{"compound": "CuMnIn2Te4", "space_group": "I-42m", "method": "r2SCAN+rVV10", "density of states at the Fermi level [per eV per atom]": 0.41}
{"compound": "Er₉Fe₁₀Ge₁₀", "space_group": "Immm", "method": "DFT (r2SCAN)", "shortest Fe–Fe distance [Å]": 2.48, "shortest Fe–Ge bond length [Å]": 2.49, "shortest Ge–Ge distance [Å]": 2.70, "shortest Er–Ge bond length [Å]": 2.80}